* InAl3P4 in P-43m, cubic, Ag_In, an ordered alloy: HSE zero-phonon line for electron capture in charge state -1 1.18 eV, lattice reorganization energy λ (e⁻ capture, initial q = -1) 0.20 eV, mean energy of the phonons coupled to electron capture by a center of charge -1 37 meV, HR factor S, lower limit (e⁻ capture, charge state -1) 5.5, classical nonradiative multiphonon (NMP) barrier for electron capture in charge state -1 1.19 eV, Eem (radiative e⁻ capture, initial charge -1) 0.98 eV
* the reaction Ir(hfac)(CO)2* → Ir(CO)2* + hfac* on Ir(211) precovered with 5.5 H per nm², 1.82 nm² cell, hfac: hexafluoroacetylacetonate: optB88-vdW//rev-vdW-DF2 (remark: the same calculation in rev-vdW-DF2 missed its lab check on clean surfaces' barriers) activation energy (Ea) relative to the adsorbed reactant state 0.25 eV, TS energy vs. gas-phase reactant -2.55 eV, change in transition-state energy from the clean surface, with both energies relative to the gas 1.32 eV
* initially bare ZrN(100), after adsorbing 4.8 I per nm², reaction I(g) → I(surface), 0.84 nm² cell: RPBE//r²SCAN+rVV10 (remark: not checked against measurements) average reaction energy from zero to this coverage -2.73 eV
* surface SiH3CH3 splitting into CH3 and SiH3, all adsorbed, on Ni/Si-terminated NiSi(111) precovered with 1.7 CH2CHCH2 per nm², 1.16 nm² cell: r²SCAN+rVV10//rev-vdW-DF2 (remark: the same calculation in rev-vdW-DF2 missed its lab check on clean surfaces' barriers) activation energy (Ea) relative to the adsorbed reactant state 0.68 eV, transition-state energy relative to the separately adsorbed products 2.03 eV, TS energy vs. gas-phase reactant 0.30 eV
* the gas-phase ligand exchange InF3 + BCl3 → InClF2 + BCl2F: PW6B95-D3(BJ)//ωB97X-D3(BJ) (remark: not checked against measurements) ΔH of reaction at 298 K -123.4 kJ/mol
* IrF6 on the Si-terminated IrSi(011) surface (axes b < a < c) with a precoverage of 7.6 Cl per nm², 1.57 nm² cell: r²SCAN+rVV10//rev-vdW-DF2 (remark: the same calculation in rev-vdW-DF2 missed its lab check on clean surfaces; it may split as it lands) change in adsorbate binding energy from the clean surface (positive = weakened, negative = strengthened) 2.13 eV
* monoclinic HfO2(-111) hydroxylated to 2.3 bridged and 2.3 terminal OH groups/nm², C atom (bonded to 2 H, N and C; one of 8 alike) of intact adsorbed Hf(NEt2)4, coverage 0.57 per nm²: PBEsol ΔSCF on r²SCAN+rVV10 geometries (remark: its lab check passed, but had no case like this; at best metastable, as a reacted form is lower) C 1s core ionization energy (relative to the vacuum level of the surface with no adsorbate, calibrated using one experimental peak) 290.21 eV
* gas-phase dissociative ionization e⁻ + TeMe(NiPr2) → TeMe + NiPr2⁺ (rearranged) + 2 e⁻: PBE0-D3(BJ)//ωB97X-D3(BJ) (remark: not checked against measurements) thermochemical threshold at 0 K 6.28 eV
* wurtzite GaN alloyed with Be and Zr at 25% and 25% of the cation sites, respectively, stress-free, one quasi-random Ga24Be12Zr12N48 cell: r²SCAN+rVV10 mass density 5.422 g/cc, effective polar phonon frequency perpendicular to c 509 cm^-1, effective polar-mode frequency along the c-axis 388 cm^-1
* wurtzite AlN in P63mc, hexagonal, (Sc_Al–Va_Al) defect complex, charge -2, spin 1/2, about C1 symmetry: r²SCAN on HSE06 geometries spin population summed over all Al atoms 0.00 electrons, spin population summed over all N atoms 0.99 electrons, spin population summed over all Sc atoms 0.00 electrons
* amorphous ZrO2 film on amorphous Al2O3, O atom (bonded to 3 Al at 1.78 to 1.84 Å; 3.4 Å from the defect's centre; 4.6 Å into the amorphous Al2O3 from the other interface) at an O vacancy (charge +2; 5.2 Å into the amorphous Al2O3 from the interface) in a stack: HSE (remark: one small model of the interface; includes a wider rearrangement of the stack) net charge on O from ground-state IAO population analysis -0.89 e
* CHCHCC on the Al/Ru-terminated (110) surface of RuAl: rev-vdW-DF2 smallest bond length between C of the adsorbate and Ru of the surface 1.90 Å, smallest bond length between C of the adsorbate and Al of the surface 2.18 Å, maximum C-C bond length within the adsorbate 1.44 Å, longest C–H bond in the adsorbed species 1.11 Å
* aluminum-doped wurtzite ZnO (8.33% of the cation sites) with 4.17% compensating cation vacancies, stress-free, one quasi-random Zn42Al4O48 cell, uniform polarization reversal through the layered hexagonal structure: DFT-LDA spontaneous polarisation along c, taken as half the switched charge 87.8 μC/cm2
* a-InGaO (In:Ga = 3:1), In atom (bonded to 6 O at 2.10 to 2.28 Å), defect-free, quenched sample 5: r²SCAN with semicore states (remark: such values missed their lab check, which had only other elements; a learned potential made the glass) C_Q (e²qQ/h) of ¹¹⁵In -211 MHz
* diamond cubic Si, (In_Si–Te_Si) defect complex, charge 0, spin 1/2, about C3v symmetry, nucleus: Si with 4 Si at 2.35 to 2.36 Å, 5.75 Å from the atom with the most spin, mean of 3 alike: HSE (remark: the cell is far too small for this state; the isotropic part lacks core polarization) smallest-magnitude principal value of the ²⁹Si hyperfine tensor -22.4 MHz, ²⁹Si hyperfine parameter A2 (principal values ordered by magnitude) -22.5 MHz, largest-magnitude principal value of the ²⁹Si hyperfine tensor -23.1 MHz
* SiO2 (amorphous, dried, strained and exposed Si, free OH: 1.4/nm²), Si atom (bonded to 3 O and C) of intact adsorbed SiPh(OMe)3, coverage 0.69 per nm²: r²SCAN ΔSCF on r²SCAN+rVV10 geometries (remark: not checked against measurements; one small patch, and a learned potential made the glass; the surface is metastable, as it has a lower form; at best metastable, as a reacted form is lower) Si 2p3/2 core-level shift referenced to Si with 3 O neighbours and one C neighbour in SiPh(OMe)3 vapour 1.46 eV, initial-state part of the Si 2p3/2 shift (relative to Si bonded to 3 O and C in gaseous SiPh(OMe)3) 2.15 eV, final-state (screening) part of the Si 2p3/2 shift (relative to Si bonded to 3 O and C in gaseous SiPh(OMe)3) -0.69 eV
* the gas-phase dissociation Si(NMe2)2(OMe) → Si(NMe2)2 + OCH3: CCSD(T)//ωB97X-D3(BJ) (remark: not checked against measurements) D_0 2.92 eV
* wurtzite GaN in P63mc, Be on Ga's site next to Be on Ga's site, in its lowest form at each charge: DD-r²SCAN (remark: the pair may not be bound; not checked against measurements) Ω_rel for q = -2 with EF at the valence-band maximum -12.4 Å³, charge-state -2 relaxation volume, Fermi level pinned to the conduction band edge -24.4 Å³, change in formation energy per unit tensile biaxial strain in the (001) plane for charge state -2 with the Fermi level at the valence band maximum 304 meV/%, minimum ∂E_form/∂ε over orientations, uniaxial tension along [100] with lateral relaxation, charge state -2, Fermi level at Ev 99 meV/%, max. dE_f/dε over orientations (uniaxial stress ∥ [100], tensile ε > 0, q = -2, EF = E_VBM) 104 meV/%
* a-GaZnO (Ga:Zn = 2:1), H atom (of a hydroxyl; nearest O at 0.968 and 1.91 Å; its O has Ga at 1.89 Å (which has 5 O), Zn at 1.95 Å (4 O)) at interstitial H (charge +1; as a hydroxyl; nearest metals Zn at 2.4 Å, Ga at 2.4 Å, Ga at 2.6 Å, Zn at 2.6 Å and Ga at 2.8 Å): LAK on r²SCAN geometries (remark: such values missed their lab check, which had only other elements; a learned potential made the glass; includes a lasting rearrangement of the glass) C_Q (e²qQ/h) of ²H 0.281 MHz, quadrupolar asymmetry parameter ηQ 0.05
* shorted metal-ferroelectric-metal structure of Pca2_1 HfO2(001) with Ti-terminated TiN(111) as top and bottom electrodes, 8 cation planes thick, rock-salt TiN strained to fit the film, abrupt single-domain model, polarization counted from cubic fluorite, with 1/2 O added for each outermost cation at its top interface, polarized away from the top interface: PBEsol with a finer k-mesh on r²SCAN+rVV10 geometries (remark: not checked against measurements; includes any change in the interface's reconstruction) ΔE vs. stoichiometric interface (ref. O2, 0 K, no correction) -5.41 eV per O added
* α-Al2O3, Ni_i, net spin 2 μB at charge +2 and 1 μB at charge +1: HISS (remark: such values missed their lab check) ΔE_rel at q = +2, initial geometry q = +1 1.61 eV, dimensionless Huang–Rhys coupling constant S for the defect relaxing in charge state +2 from its charge +1 geometry 20, effective vibrational quantum ħΩ at charge +2 along the generalized coordinate Q between charge states +2 and +1 72 meV, ΔE_rel at q = +1, initial geometry q = +2 1.61 eV, dimensionless Huang–Rhys coupling constant S for the defect relaxing in charge state +1 from its charge +2 geometry 21, effective vibrational quantum ħΩ at charge +1 along the generalized coordinate Q between charge states +2 and +1 71 meV
* Zn2SnO4 in P4122, Zr on Sn's site, with the pure elements as reservoirs: r²SCAN with HSE06 band edges (remark: not checked against measurements) defect formation energy with EF halfway between the VBM and CBM -4.92 eV, preferred defect charge q with the electron chemical potential at mid-gap 0.00 e
* antiferrodistortive SrTiO3, (Al_Ti–H_i) defect complex, charge 0, C1 but nearly Cs symmetry: RPBE at r²SCAN's lattice (remark: the perfect host has unstable modes in r2SCAN) length of the defect's H-O bond 0.977 Å, H...O separation between the hydrogen of the defect and the closest acceptor it points towards 1.902 Å, average distance between the defect Al atom and 6 neighboring O atoms 1.919 Å
* Ni(111) (clean surface), ordered monolayer of the alkyne C12H5F17 (R-C≡CH → RCC* + ½ H2, R = 1H,1H,2H,2H-perfluorodecyl), 2.75 molecules per nm², 1 per cell: BEEF-vdW on rev-vdW-DF2 geometries (remark: not checked against measurements; uncertain by about 0.2 μB) spin moment of the ferromagnetic slab after coating minus that before -1.2 μB per molecule